Calculated properties

RPBE ΔSCF on r2SCAN+rVV10 geometries run on pristine RuAl (110) facet, Ru atom (bonded to 10 C) of intact adsorbed RuCp2, 1.00 nm⁻² coverage (remark: its lab check passed, but had no case like this; at best metastable, as a reacted form is lower; a charge-transfer final state, so the main line may lie higher; less sure for a transition metal in a compound) finished: Ru 3d5/2 core-level shift with respect to the substrate line = 1.70 eV